Calculated properties

wurtzite AlN alloyed with Y at 16.7% of cation sites, where Y-containing and Y-free basal cation planes alternate, relaxed lattice, Al₄₀Y₈N₄₈ simulation cell, single ferroelectric domain / r2SCAN+rVV10 (remark: not checked against measurements) / piezoelectric coefficient e33 1.59 C m⁻² / piezoelectric coefficient e31 -0.59 C m⁻² / piezoelectric coefficient e15 -0.42 C m⁻² / e31,f piezoelectric coefficient of a substrate-clamped film -1.20 C m⁻²
gas-phase dissociative electron attachment e⁻ + MgMeCl → MgMe⁻ + Cl / r2SCAN-D4//ωB97X-D3(BJ) (remark: not checked against measurements) / 0 K thermochemical threshold energy 4.10 eV
Ti ad-cluster of 4 atoms on Co(0001), most favorable stacked or standing-up configuration / RPBE / min. d(Ti–Ti), intracluster 2.73 Å / closest contact with a surface Co atom 2.31 Å / Bader charge transfer from the cluster to the support (positive when the cluster loses electrons) 2.29 e / net spin magnetization of the cluster by Hirshfeld partitioning 2.0 Bohr magnetons / E_adh, frozen free-cluster reference (positive = bound) 9.43 eV
aqueous cleavage of the Si-O bond of Si(OSi(OH)3)(OH)2-OSi(OH)3 (a cluster model of SiO2) by H3PO4, explicit solvation by 3 further H2O, 1 mol dm⁻³ etchant, by an associative mechanism / LC-ωPBE-D3(BJ)/SMD//B3LYP-D4 (remark: this method missed its lab check; the change with temperature is unreliable) / log10 of the reaction rate per bond in 1/s from the Eyring equation at 80 °C with 1 M etchant 1.9 / log10 of the reaction rate per bond in 1/s from the Eyring equation at 160 °C with 1 M etchant 1.7
vdW stack of 4 WS₂ layers in AbA-BaB-AcA-CaC registry, stacking listed bottom to top, anions in uppercase / optB86b-vdW (remark: not checked against measurements) / separation of the closest atomic planes of layers 1 and 2 (numbered bottom to top) 3.073 Å / separation of the closest atomic planes of layers 2 and 3 (numbered bottom to top) 3.063 Å / separation of the closest atomic planes of layers 3 and 4 (numbered bottom to top) 3.073 Å
Si2ON2 (Cmc21), Zn on Si's site, with the pure elements as reservoirs / rev-vdW-DF2 with HSE06 band edges (remark: an unsure finite-size correction; not checked against measurements) / defect formation energy at mid-gap 4.13 eV / favoured charge state with the Fermi energy at the middle of the band gap -2 e
gas-phase reaction AlEt2Cl → AlHEtCl + C2H4 / CCSD(T)//PBE0-D3(BJ) (remark: not checked against measurements) / ΔH_rxn at 298 K 119.3 kJ/mol
carbon (Fd3̄m, no. 227), under negative hydrostatic pressure / r2SCAN / stress under hydrostatic tension at 0.8% mean linear strain 10.3 GPa / stress under hydrostatic tension at 2% mean linear strain 24.0 GPa / stress under hydrostatic tension at 4% mean linear strain 42.6 GPa / stress under hydrostatic tension at 6% mean linear strain 56.8 GPa / stress under hydrostatic tension at 8% mean linear strain 67.3 GPa / stress under hydrostatic tension at 10% mean linear strain 74.8 GPa
ScPt₂Si (Cmcm, no. 63), r2SCAN cell and atomic positions, with b > c > a / r2SCAN with spin–orbit coupling / areal ballistic conductance for transport normal to the (111) plane 0.411 ×10¹⁵ S/m²
amorphous Si₂₈B₆P₄O₇₅ (BPSG, 3 B : 2 P : 14 Si), reaction Si-O + NH3 → Si-NH2 + H-O of one molecule with one Si-O bond, at a typical Si–O–Si linkage of 128°, breaking bond 1.64 Å, target Si bonded to 4 O, leaving O to 2 Si / r2SCAN on r2SCAN+rVV10 geometries (remark: barely checked against measurements; the glass is a bond-switching model; probably about 0.2 eV too low, to judge by coupled cluster on molecules) / barrier height ΔE‡ relative to the infinitely separated molecule and glass 1.97 eV
low-density amorphous InGaZnO₄ (4.75 g/cm³), Zn atom (bonded to 4 O and 1 H; to 5 O without the defect; 2.03 Å from the defect) at an O vacancy holding one H (charge +1; as H on metal; the missing O was bonded to 2 In, 1 Ga and 1 Zn; nearest metals Zn at 2.1 Å, Ga at 2.2 Å, In at 2.6 Å, In at 2.7 Å and Ga at 3.3 Å) / LAK on r2SCAN geometries (remark: such values missed their lab check; a learned potential made the glass) / ⁶⁷Zn NQCC (C_Q) -15.4 MHz
gas-phase dissociation BCl3(AsH3)⁺ (in loosely held pieces) → BCl3⁺ + AsH3 / ωB97M-V//ωB97X-D3(BJ) (remark: not checked against measurements; DFT may falsely share the charge between the ion's pieces) / D(0 K) 2.23 eV